Within r2SCAN, interstitial H (H_i) in trigonal Ni2Al3 [#164] (H absorbed from H2 gas into its preferred site, coordinated to 1 Ni and 1 Al) (remark: not checked against measurements) is found to have a solution energy without ZPE correction of 0.37 eV and an E_sol (with ZPE) of 0.43 eV.

the surface reaction C2(ad) → 2 C(ad) on the NbSi2(10-12) slab terminated by Si atoms was studied in RPBE//rev-vdW-DF2 (remark: the saddle has no imaginary mode on a rigid slab), where its activation energy from the adsorbed reactant equals 1.49 eV.

a pair of neutral K and La atoms in vacuum (lowest electronic state found, unrestricted calculation) was studied in scalar-relativistic Hartree-Fock (remark: unlike r2SCAN's), where its 2M_S at R = 0.3 Å equals 0.00, its 2M_S at R = 0.35 Å equals 4, its 2M_S at R = 0.4 Å equals 2, its 2M_S at R = 0.45 Å equals 0.00, its 2M_S at R = 1 Å equals 4 and its 2M_S at R = 1.5 Å equals 4.

The reaction BH3(g) → BH2* + H* (dissociative adsorption) at the two atoms of one dimer (bare Si and bare Si) on clean Si(001)-2×1, with one Ga atom in the nearest like top site that isn't bonded to the site (2.36 nm² cell) was studied in rev-vdW-DF2//r2SCAN+rVV10 (remark: not checked against measurements), where its energy of adsorption before reaction, with negative values for bound states equals -1.95 eV and its reaction energy relative to the separated reactants equals -1.92 eV.

The reaction O-[C5H13O2Si]* + Ru(EtCp)2 → O-Ru(EtCp)* + [C5H13O2Si]EtCp (Ru(EtCp)2 = bis(ethylcyclopentadienyl)ruthenium) at a full inhibitor layer of trimethoxy(propyl)silane (bound by Si(nPr)(OMe)3 + H* → SiC5H13O2* + CH4O; 2.8 per nm²), less one molecule per cell, on amorphous SiO2 surface bearing 4.1 OH groups per nm² (supercell area 1.45 nm², p_gas = 10 Pa) was studied in transition-state theory on rev-vdW-DF2//r2SCAN+rVV10 (remark: not checked against measurements; from a constrained structure, not a true saddle; one patch of a glass that a learned potential made; the slab has a lower form; with estimated vibrations), where its log10 of the first-order rate constant for reaction of the adsorbed species, in s⁻¹, at 250 °C equals -38.6.

The band of the rock of CH3 bonded to C (the 2nd highest in wavenumber of 3 such; 3 modes per cell) at the reacting site after the step O-H* + Hf(NEtMe)4 → O-Hf(NEtMe)3* + HNEtMe on OH/H-terminated Ge(100)-(2×1) (one of each per dimer, all OH on the same side of the dimer row) (lateral cell size 1.3 nm²) was studied in PBEsol (remark: the product may have lower forms), where its intensity-weighted ⟨ν̃_harm⟩ equals 872 cm^-1.

Within ωB97X-D3(BJ), gaseous TeHCl⁻ (doublet, anion of: chlorohydridotellurium) is found to have a ZPE correction of 0.169 eV.

The reaction SiH2I2(g) → SiH2I* + I* (dissociative adsorption) at two bonded surface atoms (bare Si and bare Si) on otherwise H-covered Si(110) (1.25 nm² cell) was studied in HSE06-D3(BJ)//r2SCAN+rVV10 (remark: not checked against measurements), where its energy of adsorption before reaction, with negative values for bound states equals -0.93 eV and its reaction energy relative to the separated reactants equals -3.02 eV.

polar orthorhombic (Pca21) HfO2 with N on 3.12% of the anion sites and F on 3.12% of the anion sites (variable-cell relaxation to zero stress, Hf32O60N2F2 supercell) was studied in HSE06 (remark: not checked against measurements), where its average high-frequency dielectric constant ε_∞ equals 4.44.

Within r2SCAN, a Zn atom (bonded to 4 O; 3.97 Å from the defect) at interstitial H (charge +1; as a hydroxyl; nearest metals Zn at 2.5 Å, Zn at 2.5 Å, Zn at 2.6 Å, Zn at 2.7 Å and Ga at 3.2 Å) in amorphous phase of In-Ga-Zn-O with 1:1:4 cation stoichiometry (remark: not checked against measurements; a learned potential made the glass; without the cell's charged background, about 0.2 eV higher per unit of positive charge; with the core hole its sign may differ) is found to have an initial-state Zn 1s core-level binding energy shift relative to the Zn average in the defect-free film of 0.54 eV and a change in the atom's initial-state Zn 1s binding energy on introducing the defect of 0.02 eV.

Y-doped layered hexagonal GaN (33.3% of cation sites, layers held flat) (on a wurtzite-phase (0001) template at +1% epitaxial strain, single quasirandom Ga32Y16N48 supercell) was studied in LDA (remark: not checked against measurements), where its lattice parameter a equals 3.401 Å and its unit-cell edge c equals 4.968 Å.

Substitutional Zn on the Ga site (ZnGa) in zinc-blende gallium monophosphide [#216] was studied in DD-RSH-CAM + a hydrogenic model with r2SCAN's band mass (remark: this method missed its lab check), where its ε(-1/0) − E_v equals 0.06 eV and its E_c − ε(-1/0) equals 2.25 eV. In the lab, GaP (F-43m) shows a defect level above the valence band of 70 meV (for Zn, acceptor, isolated, approximate).

CsCl-type RuAl(110) with 8.0 F atoms/nm², randomly deposited and annealed (configurational average (2 samples), supercell area A = 101 Å²) was studied in LAK + Boltzmann transport (remark: the same calculation in r2SCAN missed its lab check on pure metals), where its 1 − p, with p the Fuchs specularity parameter (0 for specular reflection) equals 0.751, its surface-scattering contribution to the resistivity–thickness product per surface, thick-film limit, averaged over current directions equals 8.22 μΩ cm nm, its dρ/d(1/t) per surface in the thick-film limit, J ∥ [001] equals 3.85 μΩ cm nm and its dρ/d(1/t) per surface in the thick-film limit, J ∥ [1-10] equals 12.61 μΩ cm nm.

Within a collision-limit estimate on CCSD(T)//PBE0-D3(BJ), the gas-phase reaction SnCl4(NMe3) → SnCl4 + NMe3 (remark: not checked against measurements) is found to have an upper bound on log10(k∞/s⁻¹) at 200 °C of 10.0, an upper bound on log10(k∞/s⁻¹) at 300 °C of 11.5 and an upper bound on log10(k∞/s⁻¹) at 400 °C of 12.5.

the gas-phase reaction ScCl3(C2H4) → ScCl3 + C2H4 was studied in PBE0-D3(BJ) (remark: not checked against measurements), where its enthalpy of bond dissociation at 298 K equals 78.8 kJ/mol and its ΔrS(298 K, 1 bar) equals 127 J/(mol K).

Within ωB97M-V//ωB97X-D3(BJ), gaseous Ru(PF3)2 (name: bis(trifluorophosphine)ruthenium) (remark: a ground state's spin is unsure) is found to have a multiplicity of the most stable spin state of 3.